Calculated properties

W2SeTe3, isolated sheet, uniaxially strained in-plane by +1.5%, normal to a shortest lattice vector by PET-OMat-S (machine-learned potential) -> frequency of the lowest Γ-point optical mode (negative values denote imaginary frequencies) 70.60 cm-1
TaS2, isolated sheet by GGA-PBEsol -> frequency of the lowest Γ-point optical mode (negative values denote imaginary frequencies) 227.4 cm-1
tetragonal BaTiO3, at 8 gigapascals by GGA-PBEsol -> frequency of the lowest Γ-point optical mode (negative values denote imaginary frequencies) -54.18 cm-1
tetragonal YAgOS in I-4m2, at 4 gigapascals by PET-MAD-S 1.6 (machine-learned potential) -> frequency of the lowest Γ-point optical mode (negative values denote imaginary frequencies) -234.0 cm-1
trigonal In2NSb in P3m1 by GGA-PBEsol -> frequency of the lowest Γ-point optical mode (negative values denote imaginary frequencies) 33.35 cm-1
SnO, isolated sheet by PET-OMAD-S (machine-learned potential) (remark: doubtful: it relaxed to a cell whose proportions differ from the given one's by over 8%) -> frequency of the lowest Γ-point optical mode (negative values denote imaginary frequencies) 94.72 cm-1
Sc2Ge2Te5 in P-3m1 by rVV10 -> frequency of the lowest Γ-point optical mode (negative values denote imaginary frequencies) -28.02 cm-1
cubic AlN in F-43m, (111) plane strained biaxially by +2%, remaining dimensions unchanged by PBE+D3(BJ)-ATM -> frequency of the lowest Γ-point optical mode (negative values denote imaginary frequencies) 610.2 cm-1
hexagonal Mg4As2Se in P-6m2 by MACE-MPA-0 (machine-learned potential) -> frequency of the lowest Γ-point optical mode (negative values denote imaginary frequencies) -30.85 cm-1
α′-CoFe, uniaxial strain ∥ [110]: -3%, transverse dimensions constant by GGA-PBE -> frequency of the lowest Γ-point optical mode (negative values denote imaginary frequencies) 239.8 cm-1
monoclinic Zn2Al5 in C2/m by MACE-MPA-0 (machine-learned potential) -> frequency of the lowest Γ-point optical mode (negative values denote imaginary frequencies) 64.80 cm-1
rhombohedral PbSnCl4 in R-3m by GGA-PBE -> frequency of the lowest Γ-point optical mode (negative values denote imaginary frequencies) -32.03 cm-1
orthorhombic Si2GeSn in Pmm2, (001) plane strained biaxially by +3%, remaining dimensions unchanged by LDA -> frequency of the lowest Γ-point optical mode (negative values denote imaginary frequencies) 83.08 cm-1
GeSSe, isolated sheet by CHGNet 0.3.0 (machine-learned potential) -> frequency of the lowest Γ-point optical mode (negative values denote imaginary frequencies) 111.4 cm-1
rhombohedral Al2O3 in R3m by r²SCAN -> frequency of the lowest Γ-point optical mode (negative values denote imaginary frequencies) 232.2 cm-1
In3GaTe2Se2 in P3m1 by SevenNet-l3i5+D3(BJ) (machine-learned potential) -> frequency of the lowest Γ-point optical mode (negative values denote imaginary frequencies) 14.45 cm-1
orthorhombic Si5CGe4 in Imm2 by LDA -> frequency of the lowest Γ-point optical mode (negative values denote imaginary frequencies) 74.70 cm-1
orthorhombic MgSeO4 in Cmcm, in the MgSO4 lattice by GGA-PBEsol -> frequency of the lowest Γ-point optical mode (negative values denote imaginary frequencies) 122.2 cm-1, ε∞ (isotropic average) 3.131, direction-averaged n(0) 1.770
tetragonal TiWRu2 in P4/mmm by PET-OMat-S (machine-learned potential) -> frequency of the lowest Γ-point optical mode (negative values denote imaginary frequencies) 127.9 cm-1
orthorhombic Cs2Ag2Br3Cl3 in Fmm2 by PET-OMAD-S (machine-learned potential) -> frequency of the lowest Γ-point optical mode (negative values denote imaginary frequencies) 22.73 cm-1
Pt10In2CTe in Pmmm by SevenNet-l3i5 (machine-learned potential) -> frequency of the lowest Γ-point optical mode (negative values denote imaginary frequencies) -242.1 cm-1
trigonal BeZn3S4 in P3m1 by GGA-PBEsol -> frequency of the lowest Γ-point optical mode (negative values denote imaginary frequencies) 60.85 cm-1, ε∞ (isotropic average) 5.828
tetragonal LaPdBiSb in P4/nmm by MACE-MPA-0 (machine-learned potential) -> frequency of the lowest Γ-point optical mode (negative values denote imaginary frequencies) 14.73 cm-1
tetragonal K4PtNiH4 in P4/mmm, uniaxially strained by -2% along [110] by GGA-PBEsol -> frequency of the lowest Γ-point optical mode (negative values denote imaginary frequencies) 32.79 cm-1